Computed values

Task: estimate the r2SCAN meta-GGA result for Sr$_3$CaGe$_4$ (#8).
Answer: average bond length from Sr to its 15 closest atoms 3.662 Å and average bond length from Ca to its 15 closest atoms 3.652 Å